{"formula": "the gas-phase dissociation NI3⁺ → NI2 + I⁺", "xc": "ωB97M-V//ωB97X-D3(BJ)", "remark": "not checked against measurements", "0 K dissociation energy [eV]": 3.03}
{"formula": "aqueous cleavage of the Ti-N bond of Ti(OOH)(OH)2-NHTi(OH)3 (a cluster model of titanium nitride in peroxide) by HF with H3O⁺", "case": "3 additional explicit water molecules, 1 M preassociated etchant, incoming ligand binds to the metal first", "xc": "ωB97M-V/SMD//B3LYP-D4", "remark": "this method missed its lab check; rough, as its top isn't a saddle; the metal has fewer neighbors than in many solids, so may react far more easily than its film; the metal may hold too few waters; ωB97M-V's barriers on metals are below measured ones; forms with a further bridge, which can be much lower, were left out", "gas-phase electronic component of the free-energy barrier at 25 °C [kJ mol⁻¹]": -44.2, "continuum solvation contribution to ΔG‡ at 25 °C [kJ mol⁻¹]": 86.3, "ZPE contribution to ΔG‡ at 25 °C [kJ mol⁻¹]": -11.8, "thermal enthalpy contribution to ΔG‡ at 25 °C [kJ mol⁻¹]": 0.7, "ΔG‡ − ΔH‡ at 25 °C (entropic term, −TΔS‡) [kJ mol⁻¹]": -2.7}
{"formula": "bare TiN(100)", "case": "reaction RuCp2 → C10H9Ru* + H* (by C-H scission, on the surface's metal atoms; RuCp2 = bis(cyclopentadienyl)ruthenium), 1.16 nm² cell, gas at 10 Pa", "xc": "transition-state theory on r2SCAN+rVV10", "remark": "this method missed its lab check on sticking probabilities; a structure isn't fully relaxed; assumes that the H is carried off", "log10 of the net rate per site in s⁻¹ at 150 °C, for this reaction in the absence of competing ones": -7.5, "log10 of the net rate per site in s⁻¹ at 250 °C, for this reaction in the absence of competing ones": -6.0, "log10 of the net rate per site in s⁻¹ at 350 °C, for this reaction in the absence of competing ones": -4.9, "log10 of the net rate per site in s⁻¹ at 450 °C, for this reaction in the absence of competing ones": -4.2}
{"formula": "CHOH* dissociation to HCO* + H* on the NiAl(110) surface exposing both Al and Ni", "xc": "harmonic transition-state theory on rev-vdW-DF2", "remark": "this method missed its lab check on barriers", "log10 k_fwd (s⁻¹) at 200 °C": 8.4, "log10 k_fwd (s⁻¹) at 300 °C": 9.2, "log10 k_fwd (s⁻¹) at 400 °C": 9.8, "log10 kb (s⁻¹ per site, unit coverages) at 300 °C": 2.8}